With r2SCAN meta-GGA, we obtain for cubic Ba1 Nb1 S3 (space group Pm$\bar{3}$m) a unit-cell parameter a of 4.877 angstrom, a calculated density of 4.673 g/cm^3, a mean NN distance of 2.641 angstrom, a d$_{min}$(S–first shell) of 2.439 angstrom and a maximum first-shell bond length around sulfur of 2.439 angstrom.